Calculated properties

formula	space group	system	method	remark	result
RuIr3O8	R-3	-0.8% biaxial strain in the (0001) plane	PBE	-	E_strain 2.376 meV atom⁻¹; mean in-plane stress σ∥ (positive = tensile) -4.625 GPa
MgZnO2	P4/mmm	-2.4% uniaxial strain along [110]	PBEsol	-	E_strain 4.015 meV atom⁻¹; stress along the uniaxial loading direction (positive for tension) -5.382 GPa
Mg3ZnO4	C2/m	+1% biaxial strain in the (001) plane	PET-OMat-S (machine-learned potential)	-	E_strain 1.728 meV atom⁻¹; mean in-plane stress σ∥ (positive = tensile) 2.784 GPa
spinel MgRh2O4	-	-3% uniaxial strain along [001]	PET-OMat-S (machine-learned potential)	-	E_strain 3.738 meV atom⁻¹; stress along the uniaxial loading direction (positive for tension) -3.198 GPa
BaSrAl8	Cmmm	+1.6% uniaxial strain along [100], other dimensions held	SevenNet-0 (machine-learned potential)	-	E_strain 1.012 meV atom⁻¹; stress along the uniaxial loading direction (positive for tension) 0.867 GPa
γ-InSe	R3m	+3% uniaxial strain along [0001]	r²SCAN+D3(BJ)-ATM	-	E_strain 1.808 meV atom⁻¹; stress along the uniaxial loading direction (positive for tension) 0.600 GPa
SnGeSe4	P2/m	+3% biaxial strain in the (100) plane	PBE+D3(BJ)	doubtful	E_strain 12.35 meV atom⁻¹
SnGeSb4Se8	Cm	+1.5% uniaxial strain along [100], other dimensions held	PBE	-	E_strain 0.697 meV atom⁻¹; stress along the uniaxial loading direction (positive for tension) 0.526 GPa
MgScS2I	I-4m2	+1.5% biaxial strain in the (001) plane, other dimensions held	BLYP	-	E_strain 3.285 meV atom⁻¹; mean in-plane stress σ∥ (positive = tensile) 1.280 GPa
SiSn	Pmma	-1.5% biaxial strain in the (001) plane	PBE	-	E_strain 3.778 meV atom⁻¹; mean in-plane stress σ∥ (positive = tensile) -1.434 GPa
Ba2ZrTiO6	P4/mmm	+1% uniaxial strain along [001]	PBEsol	-	E_strain 1.164 meV atom⁻¹; stress along the uniaxial loading direction (positive for tension) 2.678 GPa
TaNb2AsO10	Pm	-1% uniaxial strain along [010]	PET-OMAD-S (machine-learned potential)	-	E_strain 0.853 meV atom⁻¹; stress along the uniaxial loading direction (positive for tension) -2.060 GPa